Simulation summary

[PET-MAD-S 1.6 (machine-learned potential)] AlHgAuAgSc₄ [C2/m]: polycrystalline shear modulus in the Voigt-Reuss-Hill approximation = 35.38 GPa, Hill-averaged Young's modulus = 92.91 GPa, Γ-point frequency of the computational cell's topmost phonon branch = 285.1 cm^-1, ΔH_mix relative to Sc₄Ag₂HgAl (R3̄m) and Sc₄Au₂HgAl (R3̄m) = -2.060 meV/atom, Hill-averaged Poisson ratio = 0.313, polycrystalline longitudinal sound velocity = 4.213 km/s
[r²SCAN+D3(BJ)] Cu₅Rh₂ [P1̄], neutral H interstitial defect, Cu-rich limit, 28-atom supercell (remark: doubtful: it includes the strain energy of another functional's geometry): E_form = -0.10 eV